DFT results

Crystal  Case  Theory  Remark  Result
amorphous oxide with a metal composition of In:Ga:Zn = 5:1:3  O atom (bonded to 2 In and 2 Zn; 3.31 Å from the defect) at interstitial H (charge -1; as H on metal; nearest metals In at 1.8 Å, Zn at 1.9 Å, In at 2.7 Å, Zn at 2.8 Å and Zn at 3.6 Å)  HSE06 on r2SCAN geometries  such values missed their lab check; a learned potential made the glass; usually not the lowest form at this charge  quadrupole coupling C_Q of ¹⁷O -1.76 MHz
amorphous oxide with a metal composition of In:Ga:Zn = 3:1:2  O atom (bonded to 2 In and 2 Zn; to 1 In and 2 Zn without the defect; 2.87 Å from the defect) at an O vacancy (charge +2; the missing O was bonded to 1 In, 1 Ga and 2 Zn; nearest metals Zn at 2.3 Å, In at 2.7 Å, Zn at 2.7 Å, Ga at 2.9 Å and Ga at 3.3 Å)  HSE06 on r2SCAN geometries  such values missed their lab check; a learned potential made the glass  quadrupole coupling C_Q of ¹⁷O 4.68 MHz
low-density non-crystalline InGaZnO4 (mass density 4.75 g/cm³)  O atom (bonded to 1 In, 1 Ga and 1 Zn; 3.27 Å from the defect) at interstitial H (charge -1; as a hydroxyl; nearest metals Zn at 2.5 Å, In at 2.7 Å, In at 2.7 Å, Ga at 2.9 Å and Ga at 3.6 Å)  LAK on r2SCAN geometries  such values missed their lab check; a learned potential made the glass; it may ionize in a larger cell; metals trap two of the electrons, and in HSE06 such forms are almost never as stable as charge +1  quadrupole coupling C_Q of ¹⁷O -3.81 MHz
amorphous In-Zn oxide (In:Zn = 5:1)  O atom (bonded to 3 In and 1 Zn; to 2 In and 1 Zn without the defect; 3.00 Å from the defect) at interstitial H (charge -1; as a hydroxyl; nearest metals In at 2.4 Å, In at 2.7 Å, In at 2.7 Å, In at 2.7 Å and In at 2.8 Å)  HSE06 on r2SCAN geometries  such values missed their lab check; a learned potential made the glass; it may ionize in a larger cell; metals trap two of the electrons, and in HSE06 such forms are almost never as stable as charge +1  quadrupole coupling C_Q of ¹⁷O -3.27 MHz
amorphous In-Ga-Zn oxide (In:Ga:Zn = 5:1:6)  O atom (bonded to 1 In, 1 Ga and 1 Zn; 3.91 Å from the defect) at an O vacancy (charge 0; the missing O was bonded to 2 In and 1 Ga; nearest metals Ga at 1.5 Å, In at 1.8 Å, Zn at 3.2 Å, In at 3.3 Å and Zn at 3.4 Å)  LAK on r2SCAN geometries  such values missed their lab check; a learned potential made the glass; includes a lasting rearrangement of the glass  quadrupole coupling C_Q of ¹⁷O -4.67 MHz
amorphous oxide with a metal composition of In:Ga:Zn = 3:1:1  O atom (bonded to 2 In and 2 Zn at 1.90 to 2.38 Å), defect-free quenched configuration #1  r²SCAN  such values missed their lab check; a learned potential made the glass  quadrupole coupling C_Q of ¹⁷O 2.37 MHz; field-gradient asymmetry η 0.51
amorphous In-Ga mixed oxide with a molar In-to-Ga ratio of 3:1  O atom (bonded to 3 In; 2.67 Å from the defect) at an O vacancy holding one H (charge +1; as H on metal; the missing O was bonded to 3 In and 1 Ga; nearest metals Ga at 1.8 Å, In at 2.3 Å, In at 2.4 Å, In at 2.8 Å and In at 3.7 Å)  r²SCAN  such values missed their lab check; a learned potential made the glass  quadrupole coupling C_Q of ¹⁷O 5.39 MHz; field-gradient asymmetry η 0.63
amorphous oxide with a metal composition of In:Ga:Zn = 2:2:1  O atom (bonded to 2 In and 1 Ga at 1.85 to 2.19 Å), defect-free quenched configuration #1  HSE06 on r2SCAN geometries  such values missed their lab check; a learned potential made the glass  quadrupole coupling C_Q of ¹⁷O 3.64 MHz
amorphous In-Zn mixed oxide with a molar In-to-Zn ratio of 1:5  O atom (bonded to 1 In and 3 Zn; 3.75 Å from the defect) at interstitial H (charge -1; as a hydroxyl; nearest metals Zn at 2.3 Å, Zn at 2.3 Å, Zn at 2.6 Å, Zn at 2.7 Å and Zn at 2.9 Å)  HSE06 on r2SCAN geometries  such values missed their lab check; a learned potential made the glass; it may ionize in a larger cell; metals trap two of the electrons, and in HSE06 such forms are almost never as stable as charge +1  quadrupole coupling C_Q of ¹⁷O -2.08 MHz
amorphous oxide with a metal composition of In:Ga:Zn = 1:3:2  O atom (bonded to 3 Ga at 1.86 to 1.99 Å), defect-free quenched configuration #3  r2SCAN with semicore states  such values missed their lab check; a learned potential made the glass  quadrupole coupling C_Q of ¹⁷O 4.70 MHz
amorphous In-Ga-Zn oxide (In:Ga:Zn = 2:1:1)  O atom (bonded to 2 In and 1 Ga; 2.65 Å from the defect) at an O vacancy holding two H (charge 0; as two H on metals; the missing O was bonded to 3 In and 1 Zn; nearest metals In at 2.0 Å, In at 2.2 Å, In at 2.3 Å, Zn at 3.1 Å and Ga at 3.6 Å)  LAK on r2SCAN geometries  such values missed their lab check; a learned potential made the glass  quadrupole coupling C_Q of ¹⁷O 4.62 MHz
amorphous oxide with a metal composition of In:Ga:Zn = 1:4:1  O atom (bonded to 3 Ga at 1.86 to 1.92 Å), defect-free quenched configuration #2  r2SCAN with semicore states  such values missed their lab check; a learned potential made the glass  quadrupole coupling C_Q of ¹⁷O 5.59 MHz